{"formula": "SiH4/ZrN(100) adsorption system with a bare substrate", "case": "coverage 0.73 × 10¹⁴ cm⁻², molecular state", "xc": "RPBE", "remark": "the program warned about an electronic state", "shortest Si-N bond length between adsorbate and surface [Å]": 1.77}